formula; symmetry; case; method; remark; result
orthorhombic Co1 Ir2 Nb1; #38; -; r²SCAN; -; formation energy -0.44 eV/atom
triclinic C₇H₁₀O₅; #1; at 3 GPa; HSE06+D3(BJ); -; theoretical band gap 6.43 eV
trigonal Ge5 S5 Se1 Sn1; #156; -; MACE-MPA-0 (machine-learned potential); -; formation energy -0.24 eV/atom
orthorhombic Cs2 Si1 Zn1; #63; -; GGA-PBEsol; -; formation energy -0.02 eV/atom
InTlCl6; R-3; -; r²SCAN; -; "elastic constant C33 57.02 GPa; elastic constant C44 21.24 GPa; Poisson's ratio (Hill average) 0.258; longitudinal speed of sound in a polycrystal 3.391 km/s; transverse speed of sound in a polycrystal 1.935 km/s; elastic Debye temperature 217.4 K"
trigonal Hg4 Mg4 S7 Se1; #156; -; r²SCAN; -; mean electron effective mass 0.14 m_e
monoclinic Ce2 Ge1 Pd1; #11; -; MACE-MPA-0 (machine-learned potential); without LO-TO splitting; highest zone-center phonon frequency 144 cm-1
trigonal Al9 Ga3 N2; #164; -; MS-B86bl; -; density of states within about 0.4 eV of the Fermi level 0.328 states/eV per atom
Tl2SeCl4Br2; I4/mmm; -1.5% biaxial strain in the (001) plane; HSE06; -; "theoretical smallest direct gap 3.200 eV; hole mass (harmonic mean over directions) 3.228 m_e; energy relative to the unstrained cell 1.191 meV/atom; mean in-plane stress, positive in tension -0.391 GPa"
orthorhombic Al1 Co6 Ge5; #65; -; HSE06; -; net magnetic moment 0.47 μB/atom
orthorhombic La2 Ni1 Pt1; #26; -; r²SCAN; -; volume 24.1 Å³/atom
trigonal Al1 Co3 Mn5 Nb3; #156; -; r²SCAN; -; volume 12.4 Å³/atom